Simulation summary

We ran HSE06 hybrid DFT on MgZnSn2As4 (No. 82) and found that its computed least direct gap is 0.98 eV, its computed band gap with spin-orbit coupling is 0.87 eV and its computed least direct gap with spin-orbit coupling is 0.87 eV. We ran r2SCAN meta-GGA on CaMgF4 (C2/c) and found that its computed least direct gap is 7.94 eV.